Computed values

[mBJ] Hf2SnSiO8 [Cmm2]: hole mass (harmonic mean over directions) = 2.442 m_e
[DFT-r2SCAN] Pb4Cd2Se3STe2 [Cm]: hole mass (harmonic mean over directions) = 0.502 m_e, highest zone-centre vibration of the computed cell = 182.2 cm⁻¹, energy of mixing from Pb2CdSe2Te and Pb2CdS2Te in the P3m1 structure = 3.604 meV/atom
[OFR2] Lu4O4HF3 [Pm] (remark: doubtful): hole mass (harmonic mean over directions) = 2.616 m_e
[DFT-r2SCAN] Ba2GaTaO6 [Fm-3m] (remark: doubtful): hole mass (harmonic mean over directions) = 1.311 m_e
[DFT-PBEsol] GeInF5 [C2/c] (remark: doubtful: it relaxed to a cell whose proportions differ from the given one's by over 8%): hole mass (harmonic mean over directions) = 2.391 m_e, shear modulus (Hill average) = 13.43 GPa, Young's modulus (Hill average) = 34.03 GPa, Poisson's ratio (Hill average) = 0.267, longitudinal speed of sound in a polycrystal = 3.200 km/s
[DFT-r2SCAN] Pb3S2Br2 [C2/m]: hole mass (harmonic mean over directions) = 0.388 m_e
[PBEsol+D3(BJ)] BaMgTeSe [Pm]: hole mass (harmonic mean over directions) = 0.288 m_e, energy of mixing from BaMgTe2 and BaMgSe2 in the R3m structure = 29.03 meV/atom
[vdW-DF-cx] Rb2HfCl2I4 [C2/m]: hole mass (harmonic mean over directions) = 1.225 m_e
[DFT-HSE06] CaInAlCl5F [P1]: hole mass (harmonic mean over directions) = 1.009 m_e, energy of mixing from CaInAlF6 and CaInAlCl6 in the P312 structure = -6.302 meV/atom
[DFT-r2SCAN] NaHgBiBr3Cl3 [P1]: hole mass (harmonic mean over directions) = 2.037 m_e
[DFT-r2SCAN] Ba4PI5 [C2/m] (remark: doubtful): hole mass (harmonic mean over directions) = 3.551 m_e
[PBEsol+U] AuRhO2 [P63/mmc]: hole mass (harmonic mean over directions) = 3.490 m_e